Mg2NiO3 (Immm), under uniaxial strain of -1.5% in the [100] direction, other dimensions fixed by MACE-MPA-0 (machine-learned potential) -> frequency of the highest optical mode at Γ in the computed cell 524.8 1/cm, strain energy 2.141 meV per atom, uniaxial stress (+ tensile, − compressive) -4.790 GPa
NiCu2 (Cmcm) by r²SCAN -> frequency of the highest optical mode at Γ in the computed cell 278.6 1/cm
RuHCl6 (C2/m), at 2 GPa by r2SCAN+rVV10 -> frequency of the highest optical mode at Γ in the computed cell 1010 1/cm, maximum local spin moment 1.677 μ_B
Ba10SbP7 (C2) by PBEsol -> frequency of the highest optical mode at Γ in the computed cell 367.4 1/cm, enthalpy of mixing ΔH_mix from the Cmce end members Ba5P4 and Ba5Sb4 16.47 meV per atom
W2AlC (Cm) by SevenNet-0 (machine-learned potential) -> frequency of the highest optical mode at Γ in the computed cell 624.5 1/cm
Ac2SeSBr2 (P-4m2) by r²SCAN -> frequency of the highest optical mode at Γ in the computed cell 233.2 1/cm, enthalpy of mixing ΔH_mix from the P4/nmm end members AcSBr and AcSeBr 10.59 meV per atom
VCl2 (vanadium dichloride) (C2/m), +3% shear, axes [010] and [001] by r2SCAN+D3(BJ) -> frequency of the highest optical mode at Γ in the computed cell 317.5 1/cm, maximum local spin moment 2.562 μ_B, strain energy 0.471 meV per atom, shearing stress (τ) 0.237 GPa
Mg2SiGeO6 (C2/m) by r²SCAN -> frequency of the highest optical mode at Γ in the computed cell 792.5 1/cm, enthalpy of mixing ΔH_mix from the Cmcm end members MgSiO3 and MgGeO3 9.359 meV per atom
HfTiSe3S (C2) by r2SCAN+rVV10 -> frequency of the highest optical mode at Γ in the computed cell 325.2 1/cm, enthalpy of mixing ΔH_mix from the C2/c end members HfTiS4 and HfTiSe4 3.966 meV per atom
Sn4SSe2Te (Pmm2) by PET-OMat-S (machine-learned potential) -> frequency of the highest optical mode at Γ in the computed cell 188.9 1/cm
LuNbO4 (lutetium niobate) (C2/m) by PBEsol -> frequency of the highest optical mode at Γ in the computed cell 847.2 1/cm
VFe2ScN (P4/mmm) by HSE06 (remark: doubtful) -> frequency of the highest optical mode at Γ in the computed cell 577.9 1/cm
ilmenite-type NaNbO3 (R-3) by r2SCAN+D3(BJ)-ATM -> frequency of the highest optical mode at Γ in the computed cell 798.0 1/cm
ZnGaAlO4 (I-4) by HSE06 -> frequency of the highest optical mode at Γ in the computed cell 756.1 1/cm
Cs2Na3LiP2 (Pm) by HSE06 -> frequency of the highest optical mode at Γ in the computed cell 310.3 1/cm
Sr2PbO4 (Cmce), on the lattice of Sr2SnO4 by PBEsol -> frequency of the highest optical mode at Γ in the computed cell 730.3 1/cm